Compound; Space group; Method; Result
tetragonal ordered CaSe0.5S0.5; P4/nmm, tetragonal; r2SCAN shifted to the HSE06 gap; "refractive index at long wavelengths 2.19; electronic permittivity 4.78; refractive index at 589 nm 2.28; birefringence at long wavelengths 0.001; birefringence at 589 nm 0.002; Abbe number 17"
orthorhombic C8H16B2CaN4; Ccce, orthorhombic; r2SCAN+rVV10 shifted to the HSE06 gap; "refractive index at long wavelengths 1.68; electronic permittivity 2.82; refractive index at 589 nm 1.71; birefringence at long wavelengths 0.071; birefringence at 589 nm 0.075; Abbe number 26"
rhombohedral Y6IrO12; R-3, rhombohedral; r2SCAN shifted to the HSE06 gap; "refractive index at long wavelengths 2.19; electronic permittivity 4.78; refractive index at 589 nm 2.42; birefringence at long wavelengths 0.041; birefringence at 589 nm 0.033; onset of direct absorption at 1 per μm 2.32 eV"
monoclinic C14H16ClNO2; P21, monoclinic; r2SCAN+rVV10 shifted to the HSE06 gap; "refractive index at long wavelengths 1.70; electronic permittivity 2.87; refractive index at 589 nm 1.72; birefringence at long wavelengths 0.130; birefringence at 589 nm 0.146; Abbe number 34"
TlV4O8; Cm; r2SCAN+U shifted to the HSE06 gap; "refractive index at long wavelengths 2.77; electronic permittivity 7.69; refractive index at 589 nm 2.37; birefringence at long wavelengths 0.293; birefringence at 589 nm 0.267; onset of direct absorption at 1 per μm 1.46 eV"
ZnGeO3; Pmma; r2SCAN shifted to the HSE06 gap; "refractive index at long wavelengths 1.83; electronic permittivity 3.33; refractive index at 589 nm 1.86; birefringence at long wavelengths 0.060; birefringence at 589 nm 0.063; Abbe number 37"
tetragonal Hg2Cd2ZnTe5; I-4m2, tetragonal; r2SCAN+rVV10 shifted to the HSE06 gap; "refractive index at long wavelengths 3.02; electronic permittivity 9.12; refractive index at 589 nm 3.29; birefringence at long wavelengths 0.020; birefringence at 589 nm 0.087; onset of direct absorption at 1 per μm 0.93 eV"
rhombohedral Ra4CaMn2MoO12; R3m, rhombohedral; r2SCAN+U shifted to the HSE06 gap; "refractive index at long wavelengths 2.14; electronic permittivity 4.56; refractive index at 589 nm 2.21; birefringence at long wavelengths 0.071; birefringence at 589 nm 0.093; Abbe number 19"
monoclinic V9O22; P21, monoclinic; r2SCAN+U shifted to the HSE06 gap; "refractive index at long wavelengths 2.37; electronic permittivity 5.64; refractive index at 589 nm 2.38; birefringence at long wavelengths 0.177; birefringence at 589 nm 0.280; onset of direct absorption at 1 per μm 1.96 eV"
orthorhombic Pb2CdUO8; Cmmm, orthorhombic; r2SCAN shifted to the HSE06 gap; "refractive index at long wavelengths 2.23; electronic permittivity 4.95; refractive index at 589 nm 2.34; birefringence at long wavelengths 0.165; birefringence at 589 nm 0.181; onset of direct absorption at 1 per μm 3.04 eV"
monoclinic K2TiS3; C2/c, monoclinic; r2SCAN+rVV10 shifted to the HSE06 gap; "refractive index at long wavelengths 2.25; electronic permittivity 5.08; refractive index at 589 nm 2.75; birefringence at long wavelengths 0.305; birefringence at 589 nm 1.181; onset of direct absorption at 1 per μm 2.13 eV"
KCoInCl6; C2; r2SCAN+U+rVV10 shifted to the HSE06 gap; "refractive index at long wavelengths 1.72; electronic permittivity 2.97; refractive index at 589 nm 1.75; birefringence at long wavelengths 0.024; birefringence at 589 nm 0.027; Abbe number 38"
NaV2SbO8; C2/m; r2SCAN shifted to the HSE06 gap; "refractive index at long wavelengths 1.91; electronic permittivity 3.63; refractive index at 589 nm 1.95; birefringence at long wavelengths 0.120; birefringence at 589 nm 0.127; Abbe number 27"
monoclinic Rb4K2In2O5; C2/m, monoclinic; r2SCAN shifted to the HSE06 gap; "refractive index at long wavelengths 1.92; electronic permittivity 3.67; refractive index at 589 nm 2.08; birefringence at long wavelengths 0.178; birefringence at 589 nm 0.386; onset of direct absorption at 1 per μm 2.60 eV"
CuP4Se3I; Cmce; r2SCAN+rVV10 shifted to the HSE06 gap; "refractive index at long wavelengths 2.66; electronic permittivity 7.06; refractive index at 589 nm 2.97; birefringence at long wavelengths 0.261; birefringence at 589 nm 0.429; onset of direct absorption at 1 per μm 2.28 eV"
C12H12BIN2O3; P-1; r2SCAN+rVV10 shifted to the HSE06 gap; "refractive index at long wavelengths 1.81; electronic permittivity 3.28; refractive index at 589 nm 1.86; birefringence at long wavelengths 0.440; birefringence at 589 nm 0.495; Abbe number 21"
monoclinic C4H4CdCl2N6; C2/c, monoclinic; r2SCAN+rVV10 shifted to the HSE06 gap; "refractive index at long wavelengths 1.73; electronic permittivity 3.00; refractive index at 589 nm 1.76; birefringence at long wavelengths 0.086; birefringence at 589 nm 0.090; Abbe number 40"
monoclinic vanadium ferrite; C2/m, monoclinic; r2SCAN+U shifted to the HSE06 gap; "refractive index at long wavelengths 2.32; electronic permittivity 5.37; refractive index at 589 nm 2.58; birefringence at long wavelengths 0.090; birefringence at 589 nm 0.174; onset of direct absorption at 1 per μm 2.35 eV"
monoclinic Fr3K2H5; C2/m, monoclinic; r2SCAN+rVV10 shifted to the HSE06 gap; "refractive index at long wavelengths 1.75; electronic permittivity 3.08; refractive index at 589 nm 1.83; birefringence at long wavelengths 0.010; birefringence at 589 nm 0.015; Abbe number 12"
triclinic In3ZrF7; P1, triclinic; r2SCAN+rVV10 shifted to the HSE06 gap; "refractive index at long wavelengths 2.05; electronic permittivity 4.19; refractive index at 589 nm 2.19; birefringence at long wavelengths 0.159; birefringence at 589 nm 0.235; Abbe number 8.8"
monoclinic C16H18N2O3; P21, monoclinic; r2SCAN+rVV10 shifted to the HSE06 gap; "refractive index at long wavelengths 1.76; electronic permittivity 3.09; refractive index at 589 nm 1.80; birefringence at long wavelengths 0.283; birefringence at 589 nm 0.322; Abbe number 23"
triclinic Pb3P4O13; P-1, triclinic; r2SCAN shifted to the HSE06 gap + spin-orbit coupling; "refractive index at long wavelengths 1.85; electronic permittivity 3.44; refractive index at 589 nm 1.89; birefringence at long wavelengths 0.015; birefringence at 589 nm 0.018; Abbe number 35"
hexagonal CaFeOS; P63mc, hexagonal; r2SCAN shifted to the HSE06 gap; "refractive index at long wavelengths 2.17; electronic permittivity 4.71; refractive index at 589 nm 2.27; birefringence at long wavelengths 0.211; birefringence at 589 nm 0.278; Abbe number 12"
monoclinic La4N2Te2S; C2/m, monoclinic; r2SCAN+rVV10 shifted to the HSE06 gap; "refractive index at long wavelengths 2.74; electronic permittivity 7.52; refractive index at 589 nm 2.91; birefringence at long wavelengths 0.096; birefringence at 589 nm 0.576; onset of direct absorption at 1 per μm 1.62 eV"